Simulation summary

| formula | case | theory | remark | isotropic hyperfine interaction with the ²⁹Si nucleus [MHz] | anisotropic ²⁹Si hyperfine constant b (A∥ = a + 2b) [MHz] |
|---|---|---|---|---|---|
| Si | Zn<sub>Si</sub>–In<sub>Si</sub> complex, charge 0, spin 1/2, about Cs symmetry, nucleus: Si with 4 Si at 2.35 to 2.36 Å, 3.78 Å from the atom with the most spin, mean of 2 alike | PBEsol on HSE06 geometries | the cell is far too small for this state; the isotropic part lacks core polarization | -2.63 | -1.69 |